Calculated properties

## Y2Sc3GaN6 (space group P3m1)
DFT-PBEsol results
computed band gap Eg: 0.20 eV